## F on O's site in amorphous In-Ga-Zn oxide (In:Ga:Zn = 1:1:4), at an O site originally bonded to Ga at 1.84 Å, Ga at 1.88 Å, Zn at 2.02 Å, Zn at 2.25 Å
DFT-r2SCAN results
remark: a learned potential made the glass; not checked against measurements; one site in one model; includes a lasting rearrangement of the glass
Fermi level, counted upwards from the conduction band minimum, at which the ion takes two electrons and parts into a neutral O vacancy and a distant ion (charge +1): 0.81 eV

## anatase-phase TiO₂ with 1 Ti replaced by V and 1 O replaced by N in a cell of 16 formula units, most stable configuration found, stress-free, Pm symmetry
r²SCAN+rVV10 results
remark: not checked against measurements
average Ti bond length: 1.945 Å
effective CN of Ti atoms: 5.9
average V bond length: 1.828 Å
effective CN of V atoms: 4.5

## H_i in a-In-Ga-Zn-O (In:Ga:Zn = 1:1:2), simulation cell of 162 atoms, sample ID 6
DD-PBE0 + transition-state theory with r²SCAN prefactors results
remark: a learned potential made the glass; the activation energy is too high, to judge by measurements
log₁₀(D / cm² s⁻¹) in charge state +1 at 100 °C: -16.9
log₁₀(D / cm² s⁻¹) in charge state +1 at 200 °C: -13.7
log₁₀(D / cm² s⁻¹) in charge state +1 at 300 °C: -11.6
log₁₀(D / cm² s⁻¹) in charge state +1 at 400 °C: -10.1

## F diffusion along the (10-11)[1-210] symmetric tilt grain boundary in hcp Ru
RPBE results
remark: the same calculation in r2SCAN missed its lab check
energy of substitutional F relative to the lowest-energy F configuration there: 0.00 eV
energy of the F_Ru–v_Ru pair above the most favourable F configuration there: 0.68 eV
relative energy of interstitial F, referenced to the most stable F state there: 0.85 eV

## Q³ α-cristobalite SiO₂(101) surface (4.9 SiOH nm⁻²), band of the N-N stretch of NH2 bonded to N and Ru (mixed with the wag of NH2 bonded to N and Ru; one mode per cell) at the reacting site after the step O-Ru(EtCp)* + N2H4 → O-Ru(NHNH2)* + EtCpH (earlier: Ru(EtCp)(dmpd) binds at O-H and loses dmpd as Hdmpd; dmpd = 2,4-dimethylpentadienyl), cell area 1.6 nm²
rev-vdW-DF2 results
remark: such values missed their lab check in r2SCAN+rVV10; the product may have lower forms
harmonic frequency: 922 cm^-1

## reaction Al(hfac)Cl2* → Al(hfac)Cl* + Cl* on Al/Cu-terminated θ-CuAl2(101), hfac: hexafluoroacetylacetonate
harmonic transition-state theory on optB88-vdW//rev-vdW-DF2 results
remark: the same calculation in rev-vdW-DF2 missed its lab check on barriers; the surface itself rearranges; an earlier saddle may be higher
log10 of the forward rate constant in s⁻¹ at 200 °C: 9.2
log10 of the forward rate constant in s⁻¹ at 300 °C: 9.8
log10 of the forward rate constant in s⁻¹ at 400 °C: 10.2

## amorphous Ga2O3, O atom (neighbours Ga at 1.82 Å (which has 4 O), Ga at 1.86 Å (4 O), Ga at 1.95 Å (6 O); 3.97 Å from the defect) at interstitial H (charge -1; as H on metal; nearest metals Ga at 1.5 Å, Ga at 2.5 Å, Ga at 2.8 Å, Ga at 3.2 Å and Ga at 3.4 Å)
r²SCAN ΔSCF results
remark: not checked against measurements; a learned potential made the glass; usually not the lowest form at this charge; without the cell's charged background, about 0.2 eV higher per unit of positive charge
O 1s BE shift vs. mean O BE of the defect-free film: -0.56 eV

## 4H-silicon carbide (space group P6₃mc), carbon vacancy paired with vanadium substituting for silicon, on the hexagonal C and hexagonal Si sites, magnetic moment 0 μB in the -1 charge state and 1 μB in the -2 state, metastable configuration at charge -2
HISS results
remark: such values missed their lab check
vertical emission energy for radiative electron capture at charge state -1: 0.36 eV
optical ionization energy (vertical) for electron detrapping from charge -2: 1.13 eV
vertical photoluminescence energy for hole capture at charge -2: 2.55 eV
vertical optical ionization energy, hole to the valence band, initial charge state -1: 3.32 eV

## reaction Al(dmap)Cl2* → Al(dmap)Cl* + Cl* on Al-terminated Ni2Al3(10-11), dmap: 1-dimethylamino-2-propoxide
rev-vdW-DF2 results
length of the breaking Al-Cl bond in the transition state: 2.86 Å
transition-state imaginary-mode wavenumber with immobile slab atoms, sign dropped: 34 cm^-1
net Bader charge of the adsorbate at the transition state: -1.30 e
zero-point vibrational energy correction to the forward reaction barrier: -0.02 eV

## amorphous indium-zinc oxide (1:5 In:Zn), O atom (bonded to 1 In and 3 Zn; 3.87 Å from the defect) at interstitial H (charge -1; as H on metal; nearest metals Zn at 1.6 Å, Zn at 1.8 Å, Zn at 2.2 Å, Zn at 3.3 Å and Zn at 3.3 Å)
HSE06 on r²SCAN geometries results
remark: such values missed their lab check; a learned potential made the glass; usually not the lowest form at this charge; includes a lasting rearrangement of the glass
¹⁷O quadrupole coupling constant (C_Q): -2.06 MHz

## amorphous indium-zinc oxide (2:1 In:Zn), In atom (bonded to 6 O; 3.60 Å from the defect) at interstitial H (charge -1; as H on metal; nearest metals In at 1.9 Å, In at 1.9 Å, In at 2.5 Å, In at 3.1 Å and In at 3.4 Å)
LAK on r²SCAN geometries results
remark: such values missed their lab check, which had only other elements; a learned potential made the glass; the structure isn't a minimum in HSE06; usually not the lowest form at this charge; includes a lasting rearrangement of the glass; the sign means little, as η is near 1
nuclear quadrupole interaction constant C_Q(¹¹⁵In): -157 MHz

## the aqueous oxidation of the Si-Si bond of SiH2(OH)-SiH3 (a cluster model of silicon) by ClO⁻, 3 further explicit waters, etchant at 1 mol/L, an alternative to the lowest path found, multistep oxidation
ωB97M-V/C-PCM//B3LYP-D4 results
remark: this method missed its lab check; only the oxidant's O transfer was searched, and its Cl transfer may be much faster
Gibbs free energy barrier at 25 °C (largest rise from the reactants or any preceding minimum): 38.1 kJ mol⁻¹

## product complex of the gas-phase ligand exchange MoH2Cp2 + SiCl4 → MoHCp2Cl + SiHCl3, total electron spin 0
PW6B95-D3(BJ)//ωB97X-D3(BJ) results
remark: not checked against measurements
relative enthalpy at 298 K (vs. separated reactants): -4.0 kJ mol⁻¹

## gas-phase dissociative ionization e⁻ + MnCp(CO)(N2) → MnCp(CO) + N2⁺ + 2 e⁻
PBE0-D3(BJ)//ωB97X-D3(BJ) results
remark: not checked against measurements; a ground state's spin is unsure
thermodynamic threshold (T = 0 K): 15.96 eV

## CF₂ adsorbate on chlorinated α-Al₂O₃(0001) with σ(terminal Cl) = 5.1 nm⁻² and σ(bridging OH) = 5.1 nm⁻², 0.73 intact molecules per nm²
HSE06-D3//r²SCAN+rVV10 results
remark: not checked against measurements; at best metastable, as a reacted form is lower in r2SCAN+rVV10; a bond of the surface opens
adsorption energy, negative when adsorption is favourable: -0.67 eV

## β-Si₃N₄(0001) slab terminated by 6.0 NH₂ and 6.0 NH per square nanometer of surface, C atom (in C4H12N2Sb; bonded to 3 H and N; one of 4 alike) of the adsorbed product of the step N-H* + Sb(NMe2)3 → N-Sb(NMe2)2* + HNMe2, at a coverage of 0.67/nm²
r²SCAN on r²SCAN+rVV10 geometries results
remark: the product may have lower forms
ground-state Bader charge of C: 0.37 e
difference between the highest and lowest initial-state C 1s shifts of like atoms: 0.24 eV

## fluorinated anatase TiO2(101), with 5.2 terminal F and 5.2 bridging F per nm², C atom (bonded to 2 O and C) of intact adsorbed acetic acid, coverage 0.86 per nm²
r²SCAN on r²SCAN+rVV10 geometries results
ground-state Bader charge of C: 1.57 e

## GaF₃(011̄2) + 1 GaF₃ unit, reaction GaBr2* + F* + HBr(g) → GaBr3* + HF(g) at the added Ga atom (originally bonded to 6 F), 2.01 nm² surface cell
HSE06-D3(BJ)//r²SCAN+rVV10 results
remark: not checked against measurements; a state may be metastable
ligand uptake energy (negative = exothermic): -0.34 eV

## gaseous CuCl, name: copper monochloride
PBE0-D3(BJ)//ωB97X-D3(BJ) results
EA_adiab: 1.39 eV

## ordered Ga₀.₇₅Al₀.₂₅P (space group P4̄3m), lanthanum substituting for aluminum, chemically ordered alloy
DFT-r2SCAN results
number of unpaired electrons per defect of charge +1: 1
number of unpaired electrons per defect of charge 0: 0.0

## the transition state of the gas-phase abstraction TaH3Cp2 + NH2 → TaH2Cp2 + NH3, doublet path
ωB97X-D3(BJ) results
r_Ta–H (breaking bond): 1.77 Å
order of the breaking tantalum-hydrogen bond from Mayer analysis: 0.80
N···H separation in the nascent bond: 1.91 Å
Mayer bond order of the incipient N···H bond: 0.11

## F adatom on the mixed Si/Ti-terminated TiSi(210) surface, axes b < c < a, 1.0 F atoms/nm², most stable site
RPBE on rescaled rev-vdW-DF2 geometries results
remark: the same calculation in rev-vdW-DF2 missed its lab check on pure metals
chemisorption energy of F relative to HF(g) − ½ H₂(g), negative if exothermic: -1.29 eV

## initially clean Si(100)-p(2×2) buckled-dimer surface with Cl at a coverage of 10.2 × 10¹⁴ cm⁻², one impact of a neutral 15 eV Ar atom, normally incident, offset 0.1 Å from the centre of the widest interatomic gap at the top, straight-line path 0.29 Å from the Cl 1.1 Å below the top and 0.60 Å from the Si 3.0 Å below the top, T_s = 0 K, at maximum projectile force
DFT-r2SCAN results
remark: not checked against measurements; one trajectory, not a mean
relative potential energy (reference: substrate at rest, projectile far from the surface): 8.17 eV

## MoO₂I₂* → MoO₂I* + I* on Mo(110) precovered with 10.7 CO/nm², surface cell area 1.12 nm²
harmonic transition-state theory on r²SCAN+rVV10//rev-vdW-DF2 results
remark: the same calculation in rev-vdW-DF2 missed its lab check on clean surfaces' barriers; the barrier may be too high, as the path starts above the reactants' lowest state; the saddle has no imaginary mode on a rigid slab; the layer rearranges into a higher form than its reference, and a lower one may exist; may be too fast, as any rise to the separated fragments isn't counted
common logarithm of the reaction probability per surface collision from the gas phase at 300 °C, layer blocking not included: -0.1

## ZrBr₄* + AlI₃* → AlBrI₃* + ZrBr₃* on the Al-terminated D023 ZrAl₃(110) surface
rev-vdW-DF2 results
remark: this method missed its lab check; further bonds break past the saddle
activation energy relative to the separately adsorbed reactants: 1.59 eV

## the reaction Rh(Cp)* → Rh* + (Cp)* on Rh(100)
rev-vdW-DF2 results
remark: this method missed its lab check
intrinsic activation energy of the surface step, from the adsorbed reactant: 0.63 eV

## the gas-phase oxidative addition Ru(C6H6) + HBr → RuH(C6H6)Br
r²SCAN-D4//ωB97X-D3(BJ) (ωB97X-V for some structures) results
remark: the same calculation in ωB97M-V missed its lab check on activation energies; spin-contaminated
activation enthalpy at 298 K relative to the separated reactants on the singlet surface: -29.0 kJ mol⁻¹

## amorphous In-Ga-Zn oxide (In:Ga:Zn = 3:2:1), O atom (neighbours Ga at 1.88 Å (which has 5 O), Zn at 1.98 Å (4 O), In at 2.12 Å (6 O), Ga at 2.22 Å (5 O)), defect-free, quenched sample 4, 1 eV broadening, energy scale calibrated to ZnO's measured peak
LAK with a full core hole on r²SCAN geometries results
remark: such values missed their lab check; a learned potential made the glass
O K-edge absorption threshold (taken at a cross-section of 0.25 Mb): 532.44 eV
O K-edge absorption centroid position in the 528–548 eV window: 538.99 eV
O K-edge XANES peak energy (peak 1 of 3): 534.4 eV
E_peak (O K-edge XAS, 2nd of 3 peaks): 538.9 eV
O K-edge XAS peak energy E_peak (3rd of 3): 543.8 eV

## hydroxylated monoclinic HfO₂(1̄11) surface with terminal and bridging OH densities of 2.3 and 2.3 nm⁻², respectively, reaction Ni(CO)4 → Ni(CO)3* + CO (neutral ligand's displacement), 1.31 nm² surface cell
transition-state theory on ωB97M-V//r²SCAN+rVV10 results
remark: not checked against measurements
log10(rate/s⁻¹) per free site from the gas at 1 Torr, 100 °C: -5.0
log10(rate/s⁻¹) per free site from the gas at 1 Torr, 200 °C: -3.8
log10(rate/s⁻¹) per free site from the gas at 1 Torr, 300 °C: -2.9
log10(rate/s⁻¹) per free site from the gas at 1 Torr, 400 °C: -2.3
log10 of the surface reaction rate constant in s⁻¹, starting from the adsorbed state, at 100 °C: -3.0
log10 of the surface reaction rate constant in s⁻¹, starting from the adsorbed state, at 200 °C: 0.4

## osmium monosilicide (OsSi) (space group Pm3̄m), freestanding [110]-oriented nanowire, 0.48 nm in diameter,, 6 atoms/cell, cell formula Os₃Si₃
PBEsol on rescaled r²SCAN geometries results
remark: partly reconstructed from the ideal cut
smeared DOS at E_F (Fermi level inside the gap): 0.309 states/(eV atom)

## gallium nitride (GaN) (space group P6₃mc), primary knock-on gallium atom, wurtzite, PKA bonded to 4 N, 192-atom supercell at 0 K, recoil along [0.78 0.11 -0.89 -1], 52° from the nearest bond direction, impact parameter 1.1 Å to the Ga atom 4.4 Å ahead, single trajectory at 29.7 eV recoil energy
RPBE on r²SCAN geometries results
remark: not checked against measurements
stored energy E_stored of the displacement damage after structural relaxation: 11.02 eV

## niobium carbide (NbC) (space group Fm3̄m), nickel substituting for niobium
PBEsol on r²SCAN geometries results
remark: not checked against measurements; the ideal crystal is unstable in this method
heat of solution of nickel (references: bulk Ni and bulk Nb): 4.06 eV